r2SCAN predicts that N on O's site next to N on O's site in HfSiO4 [I41/amd] has an association energy (positive means attraction) for N_O[+1] + N_O[+1] -> (N_O–N_O)[+2] of 2.88 eV, an association energy (positive means attraction) for N_O[0] + N_O[+1] -> (N_O–N_O)[+1] of 2.22 eV, an association energy (positive means attraction) for N_O[0] + N_O[0] -> (N_O–N_O)[0] of 1.07 eV and an association energy (positive means attraction) for N_O[−1] + N_O[−1] -> (N_O–N_O)[−2] of -0.37 eV. r²SCAN+rVV10 with HSE06 band edges gives F on S's site in WMoSe2S2 [P-6m2] a number of unpaired electrons (q = +1) of 0.00 and a number of unpaired electrons (q = 0) of 1.